crystal  space group  system  theory  remark  ΔE_sub [eV]
AuIn₃Ni₂Y₃  P31m  Sc dopant on an Y site (Sc_Y), 1 in 9  SOGGA  -  0.30
CuHfPt₆  P4/mmm  Ni dopant on a Cu site (Ni_Cu), 1 in 4  DFT-r2SCAN  -  0.18
tetragonal perovskite O₃PbTi  -  Te dopant on a Pb site (Te_Pb), 1 in 8  DFT-HSE06  doubtful: it includes the strain energy of another functional's geometry  4.25
MoGa3  P42/mnm  Zn substituting for Ga (3-fold site), 1 in 24  DFT-r2SCAN  -  0.84
PbO2  Pnma  Ru substituting for Pb, 1 in 8  DFT (LDA)  doubtful: it includes the strain energy of another functional's geometry  -1.00
alpha-Sn  Fd-3m  Pb substituting for Sn, 1 in 32  LDA+SOC  doubtful: it includes the strain energy of another functional's geometry  0.41
N₄NbZr₃  R-3m  Ta dopant on a Nb site (Ta_Nb), 1 in 4  SG4  -  0.14
Ge₆Rh₇Sc₄  Im-3m  Ga dopant on a Ge site (Ga_Ge), 1 in 12  DFT-r2SCAN  -  0.28
Ag₉LaZn₃  P-1  Cd dopant on an Ag site (Cd_Ag) (10-fold site), 1 in 18  DFT-HSE06  -  -0.08
Sc3Zn4Si2  P31m  Ge substituting for Si, 1 in 6  optB88-vdW  doubtful: it includes the strain energy of another functional's geometry  -0.01
Al₃MoNbTi₃  P4mm  Ge dopant on an Al site (Ge_Al) (next to 4 Al, 4 Nb and 4 Ti), 1 in 12  vdW-DF-cx  doubtful: it includes the strain energy of another functional's geometry  -0.62
CoO₆ReSr₂  P2₁/c  F dopant on an O site (F_O) (site 1 of 3), 1 in 24  r²SCAN+rVV10  not the ground state; doubtful: it includes the strain energy of another functional's geometry  -0.52
CrGe₂Ti₂  P4/mbm  W dopant on a Ti site (W_Ti), 1 in 12  PET-OMAD-S (machine-learned potential)  -  1.86
MgHg4Te5  Cm  Al substituting for Hg (site 3 of 4), 1 in 12  DFT-r2SCAN  doubtful  -0.34
Cd4HgS3Se2  Cm  Zn substituting for Cd (next to 4 Se), 1 in 12  PBEsol+D3(BJ)  doubtful: it includes the strain energy of another functional's geometry  -0.30
D024 TiPt3  P63/mmc  Si substituting for Pt (site 2 of 2), 1 in 24  r²SCAN-L  -  0.84
AsP  P2₁/m  Pb dopant on an As site (Pb_As), 1 in 16  rVV10  -  0.35
TeO2  C2/c  Fe substituting for Te, 1 in 8  DFT-HSE06  doubtful: it includes the strain energy of another functional's geometry  0.88
AgAu₃La₂  Fmmm  Cd dopant on an Au site (Cd_Au) (site 1 of 2), 1 in 18  DFT-r2SCAN  doubtful  0.59
CoCuIrRh  P3m1  Pt dopant on a Co site (Pt_Co), 1 in 9  DFT-r2SCAN  doubtful: it includes the strain energy of another functional's geometry  0.21
Ta2NbSiC4  P3m1  P substituting for C (next to 1 Nb and 3 Ta), 1 in 16  DFT-r2SCAN  -  0.80
Ge₃Sn₂  C2  Si dopant on a Sn site (Si_Sn) (next to 2 Ge and 2 Sn), 1 in 12  r²SCAN+rVV10  doubtful: it includes the strain energy of another functional's geometry  0.21
AlGa₂Sr₂  C2/m  Cu dopant on a Ga site (Cu_Ga) (9-fold site), 1 in 12  DFT-HSE06  -  0.77
AlCo₄W  P-3m1  Mn dopant on a Co site (Mn_Co) (site 2 of 3), 1 in 24  MACE-MPA-0 (machine-learned potential)  -  -0.26
Ag2InSnTe4  I-42m  Ti substituting for Sn, 1 in 4  mBEEF  doubtful: it includes the strain energy of another functional's geometry  -1.16
Ge₂InLa₂  P4/mbm  Pb dopant on an In site (Pb_In), 1 in 6  DFT-HSE06  doubtful: it includes the strain energy of another functional's geometry  0.05
Mg2Ti3AlS8  R-3m  Ag substituting for Mg, 1 in 4  DFT-PBEsol  -  1.81
Cr3Si-type PtTi₃  -  Ta dopant on a Ti site (Ta_Ti), 1 in 24  DFT-PBEsol  -  0.18
Br₂I₂Pt  C2/m  S dopant on a Br site (S_Br), 1 in 10  r²SCAN+rVV10  -  1.74
MgO2  Pa-3  Cd substituting for Mg, 1 in 16  AM05  doubtful: it includes the strain energy of another functional's geometry  3.91
W3Mo5  Im-3m  Pb substituting for Mo (next to 8 Mo), 1 in 20  BEEF-vdW  doubtful: it includes the strain energy of another functional's geometry  2.44
YNiB4  I4/mmm  Al substituting for B (3-fold site), 1 in 16  DFT-r2SCAN  -  2.66